Simulation summary

1. CaMnFeP₂ (I-4m2): r2SCAN mean Bader charge (Ca) 1.46 e, mean Bader charge (Mn) 0.73 e, mean Bader charge (Fe) 0.39 e, mean Bader charge (P) -1.29 e
2. Hf₃Al₃N (Fd-3m): r2SCAN mean Bader charge (Hf) 1.27 e, mean Bader charge (Al) -0.62 e, mean Bader charge (N) -1.94 e
3. K3InBi2 (Ibam): r2SCAN+rVV10 mean Bader charge (K) 0.74 e, mean Bader charge (In) 0.27 e, mean Bader charge (Bi) -1.25 e
4. Ba₂AuGa₃Ge₄ (P-4m2): r2SCAN mean Bader charge (Ba) 1.28 e, mean Bader charge (Au) -0.78 e, mean Bader charge (Ga) 0.04 e, mean Bader charge (Ge) -0.47 e
5. Ba₃Pt₂InO₉ (P6₃/mmc): r2SCAN mean Bader charge (Ba) 1.62 e, mean Bader charge (Pt) 1.65 e, mean Bader charge (In) 2.06 e, mean Bader charge (O) -1.13 e
6. Cs₂NbTe₃ (Cmcm): r2SCAN+rVV10 mean Bader charge (Cs) 0.78 e, mean Bader charge (Nb) 1.28 e, mean Bader charge (Te) -0.95 e
7. Pd₃AgBi (P2₁/m): r2SCAN mean Bader charge (Pd) -0.22 e, mean Bader charge (Ag) 0.08 e, mean Bader charge (Bi) 0.59 e
8. cubic struvite analogue CsMgAsO₄·6H₂O: r2SCAN mean Bader charge (Cs) 0.92 e, mean Bader charge (Mg) 1.79 e, mean Bader charge (H) 0.64 e, mean Bader charge (As) 2.80 e, mean Bader charge (O) -1.32 e
9. HfAuZn₂ (Cmcm): r2SCAN mean Bader charge (Hf) 1.66 e, mean Bader charge (Au) -1.49 e, mean Bader charge (Zn) -0.09 e
10. Th₂Zn₂In (Cmmm): r2SCAN mean Bader charge (Th) 1.25 e, mean Bader charge (Zn) -0.80 e, mean Bader charge (In) -0.90 e
11. VRh₂Pd (P4/mmm): r2SCAN mean Bader charge (V) 1.28 e, mean Bader charge (Rh) -0.43 e, mean Bader charge (Pd) -0.43 e
12. La6Co2Pd (P-31m): r2SCAN+rVV10 mean Bader charge (La) 0.76 e, mean Bader charge (Co) -1.51 e, mean Bader charge (Pd) -1.56 e